compound	case	theory	remark	transition level above valence band of Si (+1/0) [eV]	transition level above valence band of Si (0/-1) [eV]
V_O+Cl near the SiO<sub>2</sub>-on-Si(001) interface (model 2)	in the silicon, 0.8 Å away from interface 1	DFT (r2SCAN)	one site in one model; a metastable level in HSE06; the passivant doesn't stay bonded at the defect; its rebonding leaves an atom further out short of a bond; its depth differs with its charge; the same calculation in HSE06 missed its lab check	0.58	0.27